formula	symmetry	theory	result
HfZrBiP	P-3m1	r2SCAN meta-GGA	DOS at E_F with SOC 0.24 per eV per atom
K2Mn2US6	C2/m, #12	r2SCAN meta-GGA	DOS at E_F with SOC 0.16 per eV per atom
Sr2Pd4Ge3Sb	P-4m2, #115	r2SCAN meta-GGA	DOS at E_F with SOC 0.45 per eV per atom
La3Sn	I4/mmm, #139	r2SCAN meta-GGA	DOS at E_F with SOC 1.06 per eV per atom
Y7AuS5	Cmcm, #63	r2SCAN meta-GGA	DOS at E_F with SOC 0.50 per eV per atom
Hf6FeCo	Amm2, #38	r2SCAN meta-GGA	DOS at E_F with SOC 0.76 per eV per atom; E_coh (SOC) 5.76 eV per atom
Ca2CuAuN	P21/m	r2SCAN meta-GGA	DOS at E_F with SOC 0.50 per eV per atom
YPdPt4Al2	I4/mmm, #139	r2SCAN meta-GGA	DOS at E_F with SOC 0.20 per eV per atom
La3YSb2	Immm, #71	r2SCAN+rVV10	DOS at E_F with SOC 0.85 per eV per atom
ZrPtGa	P-62c, #190	r2SCAN meta-GGA	DOS at E_F with SOC 0.27 per eV per atom
Sc8RuSn2	Immm, #71	r2SCAN meta-GGA	DOS at E_F with SOC 0.73 per eV per atom
UHf3N4	R-3m, #166	r2SCAN meta-GGA	DOS at E_F with SOC 0.43 per eV per atom